DFT-r2SCAN run on eta-carbide CCr3Nb3 finished: CIE 1976 lightness = 82, color coordinate a* = 0.00, b* value = 3, chroma C* = 3
r2SCAN+rVV10 shifted to the HSE06 gap run on AuFrPo2 in P4/mbm finished: n∞ = 3.26, ion-clamped dielectric constant = 10.6, n at 589 nm = 3.79, long-wavelength refractive-index anisotropy = 1.278, optical anisotropy Δn (589 nm) = 2.480, direct absorption edge (α = 1 μm⁻¹) = 1.40 eV
r2SCAN+rVV10 run on C5H7N3OS in P-1 finished: mean C Bader volume = 7.4 Å^3, mean H Bader volume = 5.1 Å^3, mean O Bader volume = 16.8 Å^3, mean N Bader volume = 16.2 Å^3, mean S Bader volume = 24.1 Å^3
r2SCAN+rVV10 run on VAt3 in P63/mcm finished: saturation magnetisation μ_0M_s = 0.16 T, spin polarisation at the Fermi level = 99 %
r2SCAN+U run on Zn4MnO5 in Cm finished: occupation n_3d per Zn atom = 9.9, mean energy of the filled zinc 3d states measured from the valence band edge = -5.09 eV, occupation n_3d per Mn atom = 5.2, mean energy of the filled manganese 3d states measured from the valence band edge = -2.02 eV, occupation n_2p per O atom = 5.4, mean energy of the filled oxygen 2p states measured from the valence band edge = -3.54 eV
r2SCAN+rVV10 run on CaCdCl6Sn in P-31c finished: occupation n_4d per Cd atom = 10, mean energy of the filled cadmium 4d states measured from the valence band edge = -7.53 eV, occupation n_5s per Sn atom = 2.0, mean energy of the filled tin 5s states measured from the valence band edge = -4.35 eV, occupation n_5p per Sn atom = 1.2, occupation n_3p per Cl atom = 5.6
r2SCAN+U run on RbKFeO3 in P-1 finished: density of states effective mass for electrons = 7.5 m0, effective DOS Nc (T = 300 K) = 5.1e+20 cm^-3, ΔE to next CB (same spin) = 1.39 eV, hole effective mass mp* = 7.3 m0, hole DOS mass mdh = 11 m0, Nv at 300 K = 9.8e+20 cm^-3
r2SCAN+rVV10 shifted to the HSE06 gap run on BrCdCl in P3m1 finished: n∞ = 1.93, ion-clamped dielectric constant = 3.72, n at 589 nm = 1.97, long-wavelength refractive-index anisotropy = 0.039, optical anisotropy Δn (589 nm) = 0.042, V-number = 30
r2SCAN+rVV10 run on Sr3Mg2Bi4 in C2/m finished: real dielectric function ε1(633 nm) = 15, dielectric loss factor ε″ at 633 nm wavelength = 5.1
DFT-HSE06 run on C2H7O8P2Yb in P-1 finished: calculated minimum direct energy gap = 4.18 eV
r2SCAN+rVV10 run on BaSn2Bi in Cm finished: mean atomic volume = 32 Å³/atom
DFT-r2SCAN run on CaPtF6 in R-3 finished: energy above the ground-state hull = 0.0 meV/atom, cohesive energy per atom = 4.22 eV per atom, ρ = 4.95 g/cm³, DFT+SOC formation energy = -2.607 eV per atom [measured: density 4.86 g/cm³ (LiSbF6 type, powder)]
DFT-r2SCAN run on CoLa2Ni in P21/m finished: ħω_p = 2.18 eV, Fermi velocity vF (rms) = 2.43 ×10⁵ m/s, λ × ρ0 = 27.1 ×10⁻¹⁶ Ω m², minimum plasma energy ħω_p = 1.19 eV, largest intraband plasma frequency = 3.04 eV, figure of merit ρλ along the optimal transport axis = 14.5 ×10⁻¹⁶ Ω m²
DFT-r2SCAN run on Cs2U3O8(TeO3)2 in P-1 finished: energy above the ground-state hull = 0.0 meV/atom, cohesive energy per atom = 5.52 eV per atom, ρ = 5.84 g/cm³, DFT+SOC formation energy = -2.579 eV per atom
DFT-r2SCAN run on B3Gd2Na3O9 in Amm2 finished: magnetic moment = 0.0 μ_B/atom
DFT-HSE06 run on KO5PU in C2/c finished: calculated minimum direct energy gap = 3.55 eV
DFT-r2SCAN run on V9W4 in R-3m finished: DOS at the Fermi level = 0.57 per eV per atom
r2SCAN+rVV10 run on BaGeRh in P4/nmm finished: resistivity × MFP, worst axis = 69.8 ×10⁻¹⁶ Ω m², spin polarization P of the electric current = -16 %
DFT-r2SCAN run on AgAl5Ga8 in I-4 finished: ΔEf = 0.1 eV per atom
r2SCAN+U run on Li4CoCl6 in Cc finished: magnetic moment = 0.0 μ_B/atom
r2SCAN+U run on Fe2P5O16 in P2/c finished: DOS at the Fermi level = 0.21 per eV per atom
DFT-HSE06 run on Co2MnS4 in Imma finished: calculated bandgap = 0.0 eV
r2SCAN+rVV10 run on Br4Np in P2/c finished: ΔEf = -1.6 eV per atom [measured: Br4Np (C2/m): formation enthalpy -183 kcal/mol (298 K)]
DFT-r2SCAN run on Hf2Ni6Pt in C2/m finished: DOS at the Fermi level = 0.75 per eV per atom
DFT-r2SCAN run on GeNb2Ta in I-4 finished: ΔEf = -0.3 eV per atom
GW (G₀W₀@r2SCAN) run on Mg2N3Ta in C2/m finished: calculated bandgap = 2.3 eV
DFT-r2SCAN run on Ag3InSr in Imma finished: zz component of the Sr electric-field-gradient tensor in its principal axis system = 3.18 ×10²¹ V/m², EFG asymmetry parameter η at the Sr site = 0.06, magnitude of e²qQ/h at the Sr site = 23.4 MHz, highest zero-field quadrupole resonance frequency of the Sr nuclei = 3.91 MHz, zz component of the In electric-field-gradient tensor in its principal axis system = 8.16 ×10²¹ V/m², EFG asymmetry parameter η at the In site = 0.50
DFT-r2SCAN run on BaCoPr2S5 in I4/mcm finished: elastic tensor component C11 = 107 GPa, elastic tensor component C12 = 47.7 GPa, elastic tensor component C13 = 41.2 GPa, elastic tensor component C33 = 117 GPa, elastic tensor component C44 = 37.2 GPa, elastic tensor component C66 = 42.2 GPa
DFT-r2SCAN run on Sc2CuIn8 in P4/mmm finished: dNN(Cu–In) = 2.73 Å, minimum In–In interatomic distance = 3.01 Å, dNN(Sc–In) = 3.15 Å
DFT-r2SCAN run on monoclinic C5V6 in C2/m finished: ħω_p = 3.18 eV, Fermi velocity vF (rms) = 2.54 ×10⁵ m/s, λ × ρ0 = 13.5 ×10⁻¹⁶ Ω m², minimum plasma energy ħω_p = 2.91 eV, largest intraband plasma frequency = 3.50 eV, figure of merit ρλ along the optimal transport axis = 11.1 ×10⁻¹⁶ Ω m²
DFT-r2SCAN run on BiMg2Se in R-3m finished: DOS at the Fermi level (SOC included) = 0.25 per eV per atom
DFT-r2SCAN run on Cu2F8La in C2 finished: ΔEf = -2.7 eV per atom